Calculated properties

* TlBiTiSnO$_{6}$ [F-43m]: DFT (r2SCAN) volume per atom 12.8 A^3/atom
* RhVO4 [Pc], no spin: r2SCAN+U volume per atom 10.1 A^3/atom
* La2BiTe3 [P-4m2], (110) surface: r2SCAN+rVV10 surface energy γ 0.68 J m⁻²
* SnGe$_{2}$Te$_{3}$ [Cm]: perturbation theory (r2SCAN) high-frequency dielectric constant ε$_{∞}$ used in the AMSET calculation 39.1
* Pd$_{3}$Zn$_{4}$ [Immm]: DFT (r2SCAN) volume per atom 13.9 A^3/atom
* Ag$_{3}$AuSb$_{4}$Te$_{4}$ [Pc]: r2SCAN+rVV10 shear modulus 20 GPa, Young's modulus E 51 GPa
* Sr2CaSbO6 [P21/c]: r2SCAN, harmonic maximum phonon energy ħω_max (r²SCAN) 690 cm⁻¹, lowest r2SCAN vibrational frequency among modes that double the unit cell (negative for an imaginary mode) 58 cm⁻¹, first phonon band gap edge ratio from r2SCAN (upper/lower, 1 when there is no gap) 1.29, volumetric lattice heat capacity C$_{V}$/V at 298 K from r2SCAN harmonic phonons 2.4 MJ/(m³·K)
* Ba$_{4}$Ni$_{3}$O$_{9}$ [P321]: r2SCAN+U D$_{calc}$ 6.35 g/cc, decomposition energy (negative if stable) -6 meV/atom
* Ca$_{2}$ZrTiSi$_{2}$O$_{10}$ [P-1]: PBE0 calculated minimum direct band gap 5.89 eV, calculated band gap with SOC 5.85 eV, D$_{calc}$ 3.73 g/cc, decomposition energy (negative if stable) 10 meV/atom
* TaNbN$_{2}$ [P-6m2]: DFT (r2SCAN) shear modulus 244 GPa, Young's modulus E 592 GPa
* Rh3IrO6 [R3]: DFT (r2SCAN) shear modulus 109 GPa, Young's modulus E 285 GPa
* BeCdSn$_{2}$As$_{4}$ [I-42m]: HSE06+D3 formation enthalpy -0.17 eV/atom
* Re2B [P63/mmc], spin-orbit: if heavy: the bands' velocities (r2SCAN, with PBEsol's spin-orbit correction) r²SCAN intraband plasma frequency with spin-orbit coupling correction, if any 5.83 eV
* ytterbium vanadate [I4$_{1}$/amd]: Boltzmann equation in r2SCAN (remark: without scattering by spins) κ$_{L}$ anisotropy (max/min) at room temperature from the r²SCAN phonon BTE 1.29, minimum principal component of κ$_{ph}$(300 K) from the BTE at the r²SCAN level 5.01 W/m·K, lattice thermal conductivity (κ$_{xx}$ + κ$_{yy}$ + κ$_{zz}$)/3 at room temperature in r2SCAN 5.49 W/m·K
* AlW(BO$_{3}$)$_{2}$ [R-3], temperature: 300, grain: 20: r2SCAN+U four-phonon scattering fraction for heat-carrying modes at room temperature from the Boltzmann transport equation with r2SCAN+U 2.0 %, thermal-conductivity-weighted median phonon mean free path Λ$_{50}$ at room temperature (Boltzmann transport, r2SCAN with Hubbard U) 114.6 nm
* TiNb$_{2}$Mo [F-43m]: DFT (r2SCAN) formation enthalpy 0.00 eV/atom